First-principles data

KAgPuCl5 (space group C2/c) was studied in r²SCAN+rVV10, where its formation energy relative to the convex hull equals 83 meV/atom, its crystal binding energy relative to isolated atoms equals 3.74 eV/atom, its density equals 3.98 g/cm³ and its ΔEf with SOC equals -1.928 eV/atom.
RbBe2AsH2 (space group Cmcm) was studied in r²SCAN, where its formation energy relative to the convex hull equals 0.0 meV/atom, its crystal binding energy relative to isolated atoms equals 3.05 eV/atom and its density equals 2.93 g/cm³.